Calculated properties

According to vdW-DF-C09, Cd_Tl (site 2 of 2) in BiInTl2Br6 (R3) (1 in every 8 substituted) has a total magnetic moment per cell of 1 Bohr magnetons and a highest spin magnetic moment among all atomic sites of 0.487 Bohr magnetons.